With r²SCAN+rVV10, we obtain for Gd2Zr2O7 pyrochlore an average electron effective mass of 0.81 m_0.
Calculations on Bi1 Ti7 (space group I4/mmm) with r²SCAN+rVV10 yield a magnetic moment of 0.00 μ_B/atom.
With r²SCAN+D4, we obtain for Cu2MoSe4 (space group I-42m) a magnetic moment of 0.00 μ_B/atom.
With DFT-r2SCAN, we obtain for Ca3 P4 Zn2 (space group C2/m) a V/N of 20.3 Å³/atom.